Calculations on Be2SnSiP4 (I-4, no. 82) with DFT-r2SCAN yield a √⟨u_c²⟩ of Be at 298 K of 0.088 Å, an rms displacement of Be perpendicular to c at 298 K of 0.089 Å, a √⟨u_c²⟩ of Sn at 298 K of 0.078 Å, an rms displacement of Sn perpendicular to c at 298 K of 0.076 Å, a √⟨u_c²⟩ of Si at 298 K of 0.074 Å and an rms displacement of Si perpendicular to c at 298 K of 0.075 Å.
With DFT-r2SCAN, we obtain for LaSiP3 (P2_1/c, no. 14) an rms displacement of P along the a axis at 298 K of 0.090 Å, a P rms displacement from equilibrium along b, ⟨u_b²⟩^(1/2), at 298 K of 0.091 Å and a √⟨u_c²⟩ of P at 298 K of 0.093 Å.